First-principles data

Within DFT (LDA), SnPbMg2Se2Te2 (P3m1) is found to have a m_e* of 0.32 m_e.

Zn6S2Te3Se (P1) was studied in BEEF-vdW, where its m_e* equals 0.11 m_e.

In2PbCl2Br2 (C2/m) (+2.4% biaxial strain in (001), no Poisson relaxation) was studied in DFT (LDA), where its m_e* equals 0.60 m_e.

PbMg2Se2Te (Immm) (uniaxial [001] strain of +1.5%) was studied in GLLB-SC, where its m_e* equals 0.36 m_e.

Within DFT-r2SCAN, CdAlAsTe (R3m) is found to have a m_e* of 0.10 m_e.

Within DFT (LDA), Ca3SnO5 (I4/mcm) is found to have a m_e* of 0.39 m_e.

SnPb4S3Se2 (I4/mmm) was studied in DFT-r2SCAN, where its m_e* equals 0.15 m_e.

Mg2AgAlTe4 (I-42m) was studied in DFT-r2SCAN, where its m_e* equals 0.17 m_e.

BaAlGeH (P3m1) (uniaxial [0001] strain of +0.5%) was studied in TASK, where its m_e* equals 0.46 m_e.

Within DFT (LDA), CBrAs (R3m) is found to have a m_e* of 0.77 m_e.

Pb2Ti4O9F2 (C2/m) ((010) biaxial strain, ε = +2%) was studied in GLLB-SC, where its m_e* equals 1.88 m_e.

ordered Mg0.2Zn0.8Se0.8Te0.2 (Imm2) ((001) biaxial strain, ε = -1.2%) was studied in DFT-r2SCAN, where its m_e* equals 0.14 m_e.

HfZrSi4C6 (Cm) (+2% biaxial strain in the (001) plane) was studied in DFT-HSE06, where its m_e* equals 0.35 m_e.

C7H7ClO4 (P-1) was studied in r2SCAN+D3(BJ) (remark: doubtful), where its m_e* equals 6.72 m_e.

Within DFT-PBEsol, Na2LiSbTe4 (I-4) (remark: doubtful: the gap is so narrow that the bands may be inverted) is found to have a m_e* of 1.52 m_e.

ordered AlAs0.75Sb0.25 (R3m) (uniaxial [0001] strain of -1%) was studied in DFT-PBEsol, where its m_e* equals 0.32 m_e.

KAg2PCl6 (R3) ((0001) biaxial strain, ε = +1%) was studied in WC, where its m_e* equals 1.32 m_e.

Within DFT-r2SCAN, ZnTiCl6 (R-3) is found to have a m_e* of 1.63 m_e.

Within DFT-r2SCAN, ordered Mg0.5Zn1.5PbTe3 (P3m1) (in the unit cell of MgHg2Zn3Te6) is found to have a m_e* of 0.21 m_e.

Pb3ZnSe2Te2 (R-3m) was studied in DFT-r2SCAN (remark: doubtful: the gap is so narrow that the bands may be inverted), where its m_e* equals 0.16 m_e.

Within rVV10+U, ordered ZnSn0.5Si0.5P2 (I-4) is found to have a m_e* of 0.38 m_e.

Fr2NiH4 (I4/mmm) was studied in DFT-PBEsol, where its m_e* equals 0.50 m_e.

ordered Sn0.75Ge0.25O2 (Pmmm) ((010) biaxial strain, ε = +0.5%) was studied in DFT-PBEsol, where its m_e* equals 0.17 m_e.

Within DFT-PBEsol, CsCuSe (Cmcm) is found to have a m_e* of 0.35 m_e.